Calculated properties

Calculations on Zr3PdPt2ZnIn2 in Amm2 with r2SCAN meta-GGA yield a magnitude of the Zn quadrupole coupling constant of 3.97 MHz, a highest NQR transition frequency for Zn of 1.12 MHz, an In-site V_zz of 6.67 ×10²¹ V/m², an EFG asymmetry parameter η at the In site of 0.62, a magnitude of the In quadrupole coupling constant of 124 MHz and a highest NQR transition frequency for In of 20.1 MHz.